Computed values

Task: estimate the WC result for Mg5Lu in No. 123.
Answer: density of states within about 0.2 eV of the Fermi energy 0.493 states/eV per atom